Simulation summary

[r²SCAN with HSE06 band edges] Hf2N2S (Immm), S on N's site: donor level (1+/0) above Ev = 2.71 eV, donor level (1+/0) below Ec = 0.49 eV, acceptor level (0/1−) above Ev = 2.76 eV, acceptor level (0/1−) below Ec = 0.45 eV, double acceptor level (1−/2−) above Ev = 2.85 eV, double acceptor level (1−/2−) below Ec = 0.35 eV
[HSE06] triclinic ordered Sb2Se0.75S2.25 (P-1), H_i center: transition level (1+/1−) above Ev = 1.17 eV, transition level (1+/1−) below Ec = 0.51 eV
[HSE06] BN (F-43m), Mg on B's site next to O on N's site (remark: at or just beyond a band edge in HSE06): transition level (0/2−) above Ev = 5.92 eV, transition level (0/2−) below Ec = -0.13 eV
[HSE06] AlN, Ca_Al–S_N: double donor level (2+/1+) above Ev = 0.18 eV, double donor level (2+/1+) below Ec = 5.42 eV, donor level (1+/0) above Ev = 0.76 eV, donor level (1+/0) below Ec = 4.84 eV